Simulation summary

[rev-vdW-DF2] Sn3As4 (#176): E_form = 0.20 eV atom⁻¹
[MACE-MPA-0 (machine-learned potential)] AlNi2W (#225): E_form = -0.12 eV atom⁻¹
[r2SCAN] rock-salt BaS (Fm-3m): E_form = -2.43 eV atom⁻¹ [measured: formation enthalpy = -110 kcal/mol (298 K)]
[PBE] In6P3As2Sb (P-4m2) (remark: doubtful: it includes the strain energy of another functional's geometry): E_form = -0.18 eV atom⁻¹
[PET-OMat-S+D3(BJ) (machine-learned potential)] TaNbSb2 (C2): E_form = -0.08 eV atom⁻¹
[SevenNet-l3i5 (machine-learned potential)] TlKI2 (#164): E_form = -1.18 eV atom⁻¹
[SevenNet-l3i5 (machine-learned potential)] CrZrN2 (#164) (remark: not the ground state): E_form = -0.71 eV atom⁻¹
[PBE] AlGaSc2N4 (#25): E_form = -1.23 eV atom⁻¹
[rVV10] ordered W0.5Mo0.5S3 (#38): E_form = -0.32 eV atom⁻¹
[PW91] PbVCSn (P3m1): E_form = 0.75 eV atom⁻¹
[PBE] Cr3WHf9As (#194): E_form = -0.17 eV atom⁻¹
[LDA] Pb4Sb2S5Te2 (#166): E_form = -0.57 eV atom⁻¹
[LAK] ZnK4As2 (#166) (remark: doubtful: it includes the strain energy of another functional's geometry): E_form = -0.58 eV atom⁻¹
[PBE] GaFeSc (#38): E_form = -0.43 eV atom⁻¹
[PET-OMat-S (machine-learned potential)] RuMoCN (P-6m2): E_form = 0.24 eV atom⁻¹
[PBE] BiInS2 (#187) (remark: doubtful: it includes the strain energy of another functional's geometry): E_form = -0.11 eV atom⁻¹
[PBEsol] Pb3S2Se (#157): E_form = -0.42 eV atom⁻¹
[r2SCAN] Ge3C (#156): E_form = 0.57 eV atom⁻¹
[r2SCAN] NbHg (Pmma): E_form = 0.23 eV atom⁻¹
[PBE] CrCaP (#109): E_form = -0.42 eV atom⁻¹
[PBEsol] ordered Hf0.5Zr0.5Se2 (#115): E_form = -1.07 eV atom⁻¹
[MS2] NbCrSe4 (#187) (remark: doubtful: it includes the strain energy of another functional's geometry): E_form = -0.59 eV atom⁻¹
[PET-OMAD-S (machine-learned potential)] alpha-PbO2-type MgH2, started as Pbcn: E_form = -0.21 eV atom⁻¹ [measured: MgH2 (P42/mnm): formation enthalpy = -74.7 kJ/mol (from hydrogen absorption/desorption, DSC and Sieverts)]
[PBE+D4] ZnCd2MgO4 (#6) (remark: doubtful: it includes the strain energy of another functional's geometry): E_form = -1.59 eV atom⁻¹